Simulation summary

| formula | space group | system | method | surface energy per unit area [J/m²] |
|---|---|---|---|---|
| SiTe2 | P21/c | (001) surface | r²SCAN+rVV10 | 0.11 |